Calculated properties

According to PBEsol, a (1 0 0) slab of TiAl3-type Pd3V (d_slab = 5.7 Å) (remark: not the ground state) has a ⟨d_NN⟩ of 2.637 angstrom, a film thickness t from the outermost nuclear positions of 3.861 angstrom and a smallest interatomic separation of 2.604 angstrom.
At the r²SCAN+D3(BJ) level, a freestanding sheet of TiMoSe4 (titanium molybdenum selenide) in Cm, monoclinic (1-layer) shows a ⟨d_NN⟩ of 2.531 angstrom, a vertical height h between the lowest and highest atoms of 3.313 angstrom, an a of 3.361 angstrom and a cell parameter along the b axis of 5.910 angstrom.
According to r2SCAN, a (11-20) slab of CsMnVCl6 (cesium manganese vanadium chloride) in P312, trigonal (d_slab = 12.6 Å) has a ⟨d_NN⟩ of 2.474 angstrom, a film thickness t from the outermost nuclear positions of 12.26 angstrom and a smallest interatomic separation of 2.203 angstrom.
According to r2SCAN, a (0 1 0) slab of CN4Zr5 in Immm, orthorhombic (d_slab = 4.6 Å) has a ⟨d_NN⟩ of 2.206 angstrom, a film thickness t from the outermost nuclear positions of 2.416 angstrom and a smallest interatomic separation of 2.190 angstrom.
At the r2SCAN level, a (0 1 0) slab of Ba2IrPdIn4 intermetallic in Amm2, orthorhombic (d_slab = 6.8 Å) shows a ⟨d_NN⟩ of 2.804 angstrom, a film thickness t from the outermost nuclear positions of 5.108 angstrom and a smallest interatomic separation of 2.686 angstrom.
According to HSE06, the (101) surface of RaAgPoF in P4/nmm (8.4 Å film) has a ⟨d_NN⟩ of 2.743 angstrom, a film thickness t from the outermost nuclear positions of 6.960 angstrom and a smallest interatomic separation of 2.550 angstrom.
At the r2SCAN level, the (11-20) surface of CoCu5Al in R3m (5.1 Å film) shows a ⟨d_NN⟩ of 2.424 angstrom, a film thickness t from the outermost nuclear positions of 4.251 angstrom and a smallest interatomic separation of 2.297 angstrom.
According to HSE06, a (1 0 0) slab of SrCaHgAs2 (strontium calcium mercury arsenide) in Cmc21, orthorhombic (d_slab = 8.7 Å) has a ⟨d_NN⟩ of 2.769 angstrom, a film thickness t from the outermost nuclear positions of 7.115 angstrom and a smallest interatomic separation of 2.601 angstrom.
According to r2SCAN, a (0 1 0) slab of LaFe2C2 (lanthanum iron carbide) in Fddd, orthorhombic (d_slab = 8.5 Å) has a ⟨d_NN⟩ of 2.032 angstrom, a film thickness t from the outermost nuclear positions of 7.184 angstrom and a smallest interatomic separation of 1.840 angstrom.
At the r2SCAN level, a (10-10) slab of Hf6VAs2 (hafnium vanadium arsenide) in P-62m, hexagonal (d_slab = 19.1 Å) shows a ⟨d_NN⟩ of 2.735 angstrom, a film thickness t from the outermost nuclear positions of 17.48 angstrom and a smallest interatomic separation of 2.596 angstrom.
According to HSE06, a (11-20) slab of RaGaAs (radium gallium arsenide) in P3m1, trigonal (d_slab = 6.5 Å) has a ⟨d_NN⟩ of 2.819 angstrom, a film thickness t from the outermost nuclear positions of 4.694 angstrom and a smallest interatomic separation of 2.527 angstrom.
According to r2SCAN, the (101) surface of Nb8Ru in I4/mmm (12.3 Å film) has a ⟨d_NN⟩ of 2.683 angstrom, a film thickness t from the outermost nuclear positions of 11.02 angstrom and a smallest interatomic separation of 2.570 angstrom.
At the PBEsol level, a (1 0 0) slab of EuCoGe3 (europium cobalt germanide) in I4mm, tetragonal (d_slab = 6.4 Å) shows a ⟨d_NN⟩ of 2.455 angstrom, a film thickness t from the outermost nuclear positions of 4.434 angstrom and a smallest interatomic separation of 2.255 angstrom.
According to r2SCAN, a (1 0 0) slab of Ti2VGe2 (titanium vanadium germanide) in P4/mbm, tetragonal (d_slab = 6.5 Å) has a ⟨d_NN⟩ of 2.564 angstrom, a film thickness t from the outermost nuclear positions of 5.378 angstrom and a smallest interatomic separation of 2.548 angstrom.
At the r²SCAN+rVV10 level, a freestanding sheet of MoSTe in Imm2, orthorhombic (number of layers: 2) shows a ⟨d_NN⟩ of 2.505 angstrom, a vertical height h between the lowest and highest atoms of 10.76 angstrom and an average layer-to-layer distance of 6.984 angstrom.
According to r2SCAN, a (1 0 0) slab of Y3Ni2Si2 (yttrium nickel silicide) in Immm, orthorhombic (d_slab = 4.0 Å) has a ⟨d_NN⟩ of 2.493 angstrom, a film thickness t from the outermost nuclear positions of 2.200 angstrom and a smallest interatomic separation of 2.208 angstrom.